Crystal & System & Method & Remark & Result \\
\hline
In$_2$O$_3$ (amorphous) & O atom (bonded to 4 In; to 3 In without the defect; 2.66 Å from the defect) at an O vacancy holding one H (charge +1; as H on metal; the missing O was bonded to 3 In; nearest metals In at 1.6 Å, In at 2.2 Å, In at 2.4 Å, In at 3.1 Å and In at 3.8 Å) & HSE06 on r²SCAN geometries & such values missed their lab check; a learned potential made the glass; includes a lasting rearrangement of the glass & ¹⁷O quadrupolar coupling constant C_Q 4.43 MHz \\
In-Ga-Zn oxide (amorphous, 1:3:2 metal atomic ratio) & O atom (bonded to 2 Ga and 1 Zn; 3.44 Å from the defect) at interstitial H (charge -1; as a hydroxyl; nearest metals Zn at 2.4 Å, Zn at 2.5 Å, Zn at 2.8 Å, In at 2.9 Å and Ga at 2.9 Å) & r²SCAN & such values missed their lab check; a learned potential made the glass; metals trap two of the electrons, and in HSE06 such forms are almost never as stable as charge +1 & ¹⁷O quadrupolar coupling constant C_Q 5.11 MHz; electric field gradient asymmetry parameter 0.83 \\
amorphous In-Ga-Zn oxide (In:Ga:Zn = 1:2:1) & O atom (bonded to 2 In, 1 Ga and 1 Zn; 3.97 Å from the defect) at interstitial H (charge -1; as a hydroxyl; nearest metals Ga at 2.5 Å, Ga at 2.6 Å, Ga at 2.6 Å, In at 2.7 Å and Ga at 3.4 Å) & r²SCAN & such values missed their lab check; a learned potential made the glass; metals trap two of the electrons, and in HSE06 such forms are almost never as stable as charge +1; includes a lasting rearrangement of the glass & ¹⁷O quadrupolar coupling constant C_Q -2.48 MHz; electric field gradient asymmetry parameter 0.11 \\
amorphous InGaZnO$_4$ cooled from the melt at 270 K/ps & O atom (bonded to 1 Ga and 2 Zn at 1.78 to 1.93 Å), no defects, quench #1 & r²SCAN & such values missed their lab check; a learned potential made the glass & ¹⁷O quadrupolar coupling constant C_Q 5.30 MHz; electric field gradient asymmetry parameter 0.66 \\
amorphous In-Ga-Zn oxide (In:Ga:Zn = 2:1:1) & O atom (bonded to 1 In and 2 Ga; 3.38 Å from the defect) at interstitial H (charge +1; as a hydroxyl; nearest metals Ga at 2.5 Å, In at 2.7 Å, In at 3.0 Å, In at 3.3 Å and Zn at 3.5 Å) & r²SCAN & such values missed their lab check; a learned potential made the glass & ¹⁷O quadrupolar coupling constant C_Q 4.88 MHz; electric field gradient asymmetry parameter 0.56 \\
Ga$_2$O$_3$ (amorphous) & O atom (bonded to 3 Ga; 3.56 Å from the defect) at an O vacancy holding two H (charge +2; as one H on metal and a hydroxyl; the missing O was bonded to 3 Ga; nearest metals Ga at 1.8 Å, Ga at 1.9 Å, Ga at 2.4 Å, Ga at 3.1 Å and Ga at 3.5 Å) & LAK on r²SCAN geometries & such values missed their lab check; a learned potential made the glass & ¹⁷O quadrupolar coupling constant C_Q 5.30 MHz \\
gallium zinc oxide (amorphous, 5 Ga per 1 Zn) & O atom (bonded to 3 Ga; 3.51 Å from the defect) at interstitial H (charge +1; as a hydroxyl; nearest metals Ga at 2.4 Å, Zn at 2.4 Å, Ga at 2.6 Å, Ga at 3.1 Å and Ga at 3.2 Å) & r²SCAN & such values missed their lab check; a learned potential made the glass & ¹⁷O quadrupolar coupling constant C_Q 5.24 MHz; electric field gradient asymmetry parameter 0.38 \\
In-Ga-Zn oxide (amorphous, 5:1:6 metal atomic ratio) & O atom (bonded to 2 In, 1 Ga and 1 Zn; 3.32 Å from the defect) at an O vacancy holding two H (charge +2; as one H on metal and a hydroxyl; the missing O was bonded to 3 In; nearest metals In at 2.0 Å, In at 2.3 Å, In at 2.6 Å, In at 2.9 Å and In at 3.3 Å) & r²SCAN & such values missed their lab check; a learned potential made the glass & ¹⁷O quadrupolar coupling constant C_Q 1.92 MHz; electric field gradient asymmetry parameter 0.83 \\
amorphous In-Ga-Zn oxide (In:Ga:Zn = 3:1:1) & O atom (bonded to 1 Ga and 2 Zn; 3.68 Å from the defect) at interstitial H (charge -1; as H on metal; nearest metals Ga at 1.7 Å, In at 1.8 Å, Zn at 2.7 Å, In at 3.2 Å and In at 3.3 Å) & r²SCAN & such values missed their lab check; a learned potential made the glass; usually not the lowest form at this charge; the sign means little, as η is near 1 & ¹⁷O quadrupolar coupling constant C_Q 4.81 MHz; electric field gradient asymmetry parameter 0.95 \\
indium gallium oxide (amorphous, 1 In per 1 Ga) & O atom (bonded to 2 In and 2 Ga at 1.85 to 2.36 Å), no defects, quench #1 & HSE06 on r²SCAN geometries & such values missed their lab check; a learned potential made the glass & ¹⁷O quadrupolar coupling constant C_Q 2.91 MHz \\
In-Ga-Zn oxide (amorphous, 10:1:1 metal atomic ratio) & O atom (bonded to 3 In and 1 Zn at 1.99 to 2.28 Å) (the lower in coupling of 2 such), no defects, quench #2 & r²SCAN with semicore states & such values missed their lab check; a learned potential made the glass & ¹⁷O quadrupolar coupling constant C_Q -1.30 MHz \\
In-Ga-Zn oxide (amorphous, 1:1:2 metal atomic ratio) & O atom (bonded to 1 In, 1 Ga and 1 Zn; 3.25 Å from the defect) at an O vacancy (charge 0; the missing O was bonded to 1 In and 2 Ga; nearest metals Ga at 1.5 Å, Ga at 1.6 Å, In at 2.3 Å, Zn at 3.1 Å and Ga at 3.4 Å) & HSE06 on r²SCAN geometries & such values missed their lab check; a learned potential made the glass & ¹⁷O quadrupolar coupling constant C_Q 5.77 MHz \\
In-Ga-Zn oxide (amorphous, 1:1:4 metal atomic ratio) & O atom (bonded to 1 Ga and 3 Zn at 1.80 to 2.36 Å), no defects, quench #1 & r²SCAN with semicore states & such values missed their lab check; a learned potential made the glass & ¹⁷O quadrupolar coupling constant C_Q -3.57 MHz \\